First-principles data

## CaAs2O6 (P-31m), temperature: 300
Boltzmann equation in the hybrid HSE06 results
average κL at room temperature (HSE06, BTE): 17.98 W/(m K)
phonon thermal conductivity κph in the direction where it is lowest, from the Boltzmann equation with HSE06 at room temperature: 7.50 W/(m K)
max/min LTC anisotropy at room temperature (DFT-HSE06 + BTE): 3.09
mode-averaged relative phonon linewidth ⟨Γ/ω⟩ (HSE06 + BTE, 300 K): 0.82 %
fractional contribution of the wave-like channel to κph at room temperature (BTE, HSE06 force constants): 1.80 %

## F6 In1 Ta1 (#225)
r2SCAN+rVV10 results
cell volume per atom: 25.1 A^3/atom

## O6 Sr1 W2 (#12)
r2SCAN+U results
bulk modulus B0: 98 GPa

## Ca2Sb2Te2S3 (P-3m1)
r2SCAN+rVV10 results
shear modulus: 24 GPa
elastic modulus (E): 59 GPa

## Ag1 Se3 Sn1 Y1 (#156)
r2SCAN+rVV10 results
formation energy from the elements: -1.07 eV per atom

## Mg1 S2 (#205)
r2SCANh results
calculated minimum direct band gap: 3.66 eV
ρ_calc: 2.59 g/cm³
energy relative to competing phases: 0 meV/atom

## O3 W1 (#129), element: O, site: O1
BSE on r2SCAN results
BSE core-exciton binding energy of the first O K-edge peak: -0.1 eV
linear dichroism in O K-edge XAS: 4.08 Mb

## alpha-MgAgSb, temperature: 300
Boltzmann equation in the hybrid HSE06 results
mode-averaged relative phonon linewidth ⟨Γ/ω⟩ (HSE06 + BTE, 300 K): 6.91 %
fractional contribution of the wave-like channel to κph at room temperature (BTE, HSE06 force constants): 44.91 %